At the DFT (PBEsol) level, Zn5Te2SSe2 (P1) (P1 order with 50% unlike pairs) shows an atomic volume of 24 A^3/atom.
At the hybrid DFT (HSE06) level, Ti5C2N3 (Immm, #71) (+1.5% biaxial strain in the (001) plane) shows an atomic volume of 10 A^3/atom.
At the hybrid DFT (HSE06) level, Al3InSbAs3 (P3m1, #156) (-1% biaxial strain in the (0001) plane) shows an atomic volume of 25 A^3/atom.
According to rev-vdW-DF2, GeSn4S7Se3 (P3m1, #156) has an atomic volume of 23 A^3/atom.
At the hybrid DFT (HSE06) level, Mg2SiS4 (P-3m1) shows an atomic volume of 20 A^3/atom.
At the hybrid DFT (HSE06) level, CdH12TeO9 (R3, #146) (at 4.5 GPa) shows an atomic volume of 9 A^3/atom.
At the SevenNet-0 (machine-learned potential) level, CaCu2Te2 (P-3m1) shows an atomic volume of 25 A^3/atom.
At the rev-vdW-DF2 level, ReMo4S6Te4 (R3m, #160) (at 1 GPa) shows an atomic volume of 20 A^3/atom.